r2SCAN, harmonic gives Hf5Zr4 (P63/mcm) a lowest optical phonon at Γ (negative if imaginary) by r2SCAN of 74 cm⁻¹, a highest phonon at Γ without the LO shift by r2SCAN of 194 cm⁻¹, a lowest phonon among the waves that double the cell (negative if imaginary) by r2SCAN of 47 cm⁻¹, a most imaginary phonon (negative, or 0 if there is none) by r2SCAN of 0 cm⁻¹, a top of the phonon spectrum by r2SCAN of 196 cm⁻¹ and a mean phonon frequency by r2SCAN of 121 cm⁻¹.